DFT results

formula; case; functional; remark; result
adsorbed Ru(PF3)4 on Al-terminated RuAl(100); -; rev-vdW-DF2; some starts fell apart, so it may be short-lived; "Bader net charge Q_ads -2.02 e; Δφ on adsorption at 1.61 nm² per adsorbate 0.98 eV; highest unscaled harmonic adsorbate frequency ω_max 863 cm-1"
(0001) surface of β-Si3N4 bearing 6.0 NH2 and 6.0 NH per square nanometer; "band of the rock of CH3 bonded to N (the 3rd highest in wavenumber of 4 such; one mode per cell) at the reacting site after the step N-H* + SiMe2(NMe2)2 → N-SiMe2(NMe2)* + HNMe2, slab model with a cell area of 1.5 nm²"; rev-vdW-DF2; "such values missed their lab check in r2SCAN+rVV10; the product may have lower forms"; ν̃_harm 1087 cm-1
clean Si(001)-2×1; band of the Si-H stretch of SiH2 bonded to C and Ge (2 modes per cell) at the reacting site after the step SiH3CH3(g) → SiH2CH3* + H* (at the two atoms of one dimer (bare Si and bare Ge)), 2.4 nm² cell; r2SCAN+rVV10; the product may have lower forms; "lowest harmonic normal-mode frequency within the band 2178 cm-1; harmonic vibrational frequency of the band's highest mode 2206 cm-1; harmonic vibrational frequency for an electric field normal to the surface 2206 cm-1; band position (harmonic, electric vector parallel to the surface) 2184 cm-1"
gaseous TiCp(OMe)3⁻; doublet, anion of: (cyclopentadienyl)trimethoxotitanium; ωB97X-D3(BJ); -; zero-point energy E_ZP 5.630 eV
gas-phase ligand exchange between AlCl3 and SiH(CH3)3 to form AlHCl2 and SiCl(CH3)3; -; ωB97M-V//ωB97X-D3(BJ); not checked against measurements; ΔH‡(298 K) relative to separated reactants on the singlet surface 38.1 kJ mol⁻¹
Si0.5Ge0.5(100)-(2×1), with one F on each dimer atom; "etch step (*Si)2GeF2 + F(g) → (*Si)GeF3 + *Si• (F• breaking the Ge-Si back bond, from the Ge side; once the site has reacted with 1 F2), reactant-state bonds at one Ge centre: r(Ge–F) = 1.72/1.77 Å, r(Ge–Si) = 2.39/2.40 Å, cell area = 1.22 nm²"; RPBE//r2SCAN+rVV10; "not checked against measurements; one random arrangement of the alloy; the path was followed in a higher electronic state"; reaction energy ΔE_r from the isolated reactants to the product -2.83 eV
amorphous phase of In-Ga-Zn-O with 1:1:4 cation stoichiometry; "O atom (bonded to 1 In, 1 Ga and 2 Zn; 2.80 Å from the defect) at an O vacancy (charge +2; the missing O was bonded to 1 In, 1 Ga and 1 Zn; nearest metals In at 2.2 Å, Zn at 2.3 Å, Ga at 2.8 Å, Zn at 3.1 Å and Zn at 3.4 Å)"; LAK on r2SCAN geometries; "such values missed their lab check; a learned potential made the glass"; NQCC C_Q for ¹⁷O 2.24 MHz
amorphous indium-gallium oxide (2:1 In:Ga); "In atom (neighbours O at 2.15, 2.16, 2.19, 2.20 and 2.32 Å; nearest metal In at 3.09 Å; 2.14 Å from the defect) with the most spin in its sphere at an O vacancy (charge +1; the missing O was bonded to 4 In; nearest metals In at 2.1 Å, In at 2.2 Å, In at 2.3 Å, In at 2.7 Å and Ga at 3.6 Å)"; HSE06 on r2SCAN geometries; "not checked against measurements; a learned potential made the glass; this method's Ga and In couplings were 30 to 70% too small in two measured radicals; the isotropic part lacks core polarization; this form is never the stable one in HSE06"; "A_iso(¹¹⁵In) 2049 MHz; principal ¹¹⁵In hyperfine coupling constant of least magnitude 1975 MHz; ¹¹⁵In A-tensor principal value (middle by absolute value) 1978 MHz; principal ¹¹⁵In hyperfine coupling constant of greatest magnitude 2193 MHz"